Calculated properties

We ran r2SCAN with HSE06 band edges on a molybdenum substitutional on aluminum in CuAu-I Ga₀.₅Al₀.₅As (ordered alloy) and found that its highest stable charge q is 1 e and its lower end of the stable charge-state range is -1 e. We ran HSE06 hybrid DFT on a gold substitutional on yttrium in cubic Y₂O₃ (space group No. 206) (Wyckoff position 24d, coordinated by 6 O at an average distance of 2.28 Å) (remark: the carriers may be the host's own; a charge may not be stable; a further charge may be stable) and found that its highest stable charge q is 2 e. When Er on Sn's site in alpha-SnO (space group P4/nmm) is calculated with HSE06 hybrid DFT (remark: a further charge may be stable; this method missed its lab check), the highest stable charge q is 1 e and the lower end of the stable charge-state range is 0.00 e. When Rh on Ti's site in tetragonal BaTiO3 (space group P4mm) is calculated with HSE06 hybrid DFT (remark: the perfect host is probably unstable at 0 K; a charge may not be stable; the carriers may be the host's own), the highest stable charge q is 3 e. When interstitial cobalt in corundum-type Ga₂O₃ is calculated with r2SCAN with HSE06 band edges (remark: a lower state may be missing; the carriers may be the host's own; a charge may not be stable; a further charge may be stable), the highest stable charge q is 4 e. When interstitial Au in zinc-blende AlAs (space group F-43m) is calculated with DD-RSH-CAM (remark: a lower state may be missing; this method missed its lab check), the highest stable charge q is 1 e and the lower end of the stable charge-state range is -1 e. We ran HSE06 hybrid DFT on a tin substitutional on selenium in 2H-MoSe₂ (space group No. 194) (remark: a further charge may be stable) and found that its highest stable charge q is 0.00 e and its lower end of the stable charge-state range is -2 e. When interstitial Cl in zinc-blende InP (space group F-43m) is calculated with DD-RSH-CAM (remark: a lower state may be missing; this method missed its lab check), the highest stable charge q is 1 e and the lower end of the stable charge-state range is -1 e. When interstitial chromium in 3C-SiC is calculated with DD-RSH-CAM (remark: a lower state may be missing; a charge may not be stable; a further charge may be stable; this method missed its lab check), the highest stable charge q is 3 e. When interstitial titanium in ordered InAs₀.₂₅P₀.₇₅ (space group No. 215) (ordered alloy) is calculated with HSE06 hybrid DFT (remark: a lower state may be missing; a charge may not be stable; a further charge may be stable; this method missed its lab check), the highest stable charge q is 4 e. When interstitial molybdenum in ordered Sc₀.₁₂₅Al₀.₈₇₅N (space group No. 8) (ordered alloy) is calculated with DD-RSH-CAM (remark: a lower state may be missing; a further charge may be stable; this method missed its lab check), the highest stable charge q is 5 e and the lower end of the stable charge-state range is 0.00 e. We ran DD-RSH-CAM on a ruthenium substitutional on zirconium in tetragonal ZrO₂ (remark: a further charge may be stable) and found that its highest stable charge q is 4 e and its lower end of the stable charge-state range is -4 e.